Calculated properties

According to r2SCAN meta-GGA, an In atom (neighbours O at 2.12, 2.14, 2.14, 2.14 and 2.18 Å; nearest metal Zn at 3.18 Å; 4.81 Å from the defect) at an O vacancy holding one H (charge 0; as H on metal; the missing O was bonded to 2 In and 1 Zn; nearest metals In at 2.0 Å, In at 2.0 Å, Zn at 3.0 Å, Zn at 3.3 Å and In at 3.7 Å) in amorphous In-Zn oxide (In:Zn = 2:1) (remark: a learned potential made the glass; it may ionize in a larger cell; this form is never the stable one in HSE06) has an integrated s spin density within the atom's PAW sphere of 0.002 electrons, an on-site p spin magnetisation within the PAW radius of 0.000 electrons and a d contribution to the atomic spin moment inside the PAW sphere of 0.001 electrons.
According to PBEsol + defect scattering theory, indium at a substitutional site in molybdenum (Mo) [Im3̄m] has a dρ_0/dc (c → 0) of 5.94 μΩ cm per at.%.
At the BEEF-vdW on rev-vdW-DF2 geometries level, an ordered monolayer of the phosphonic acid C11H23O3P (R-PO(OH)2 → RPO3H* + H*, R = undec-10-enyl, H* on a surface anion) on clean (111) facet of Cu₂O (areal density 4.84 nm⁻², 3-molecule supercell) (remark: not checked against measurements; a non-stoichiometric surface may be more stable; not every molecule is bonded to the surface; protons moved, so the layer isn't quite the equation's product; includes a rearrangement of the surface) shows a SAM formation energy per molecule vs the unfunctionalized surface and gas-phase precursor (negative if exothermic) of -2.08 eV.
According to DD-r²SCAN + one-dimensional multiphonon theory with HSE06 coupling, bismuth at the silicon position in beta-silicon nitride (spin magnetic moments of 0 and 1 μB in charge states +1 and 0, respectively) (remark: one charge is never the lowest (negative U); such values missed their lab check badly, and real capture can be far faster) has a direct non-radiative multiphonon capture cross-section for holes at room temperature, defect initially in charge state 0 of 3.7e-22 cm².